Calculated properties

PBE predicts that rhombohedral ScInGa2O6 [R3, rhombohedral] ((0001) biaxial strain, ε = -1.5%) has an energy relative to the unstrained structure of 6.168 meV per atom and an average in-plane stress (σxx + σyy)/2 (tensile > 0) of -5.628 GPa.
rVV10 predicts that rhombohedral IrCo3Si4 [R3, rhombohedral] (+2% [0001] uniaxial strain) has an energy relative to the unstrained structure of 4.001 meV per atom and an applied uniaxial stress (σ > 0 for tension) of 5.303 GPa.
PBEsol predicts that monoclinic GaSn11 [Cm, monoclinic] ((001) biaxial strain, ε = -0.8%) (remark: doubtful) has an energy relative to the unstrained structure of 1.025 meV per atom.
CHGNet 0.3.0 (machine-learned potential) gives YFeCu [Imma] (-1% biaxial strain in the (001) plane) an energy relative to the unstrained structure of 0.804 meV per atom and an average in-plane stress (σxx + σyy)/2 (tensile > 0) of -0.780 GPa.